Computed values

PBEsol run on Sn₅Si₃ (#1), (001) biaxial strain, ε = -1.6% finished: lattice parameter along the a axis = 6.100 Å, unit-cell edge length b = 6.387 Å, cell length c = 6.528 Å, mass per unit volume = 5.610 g cm⁻³, avg. NN distance r_NN = 2.543 Å, shortest Sn–neighbor distance in the first coordination shell = 2.582 Å
rev-vdW-DF2 run on MoSnS₄ (#187), (0001) biaxial strain, ε = -1.2% finished: lattice parameter along the a axis = 3.345 Å, cell length c = 12.14 Å, mass per unit volume = 4.838 g cm⁻³, avg. NN distance r_NN = 2.499 Å, shortest Sn–neighbor distance in the first coordination shell = 2.544 Å, maximum first-shell bond length around tin = 2.544 Å